Ga₂Te₄S (space group C2/m) / rev-vdW-DF2 (remark: doubtful: the cell and its end members may not have kept one structure) / ΔH_mix relative to Ga₂Te₅ (C2/m) and Ga₂S₅ (C2/m): 102.9 meV atom⁻¹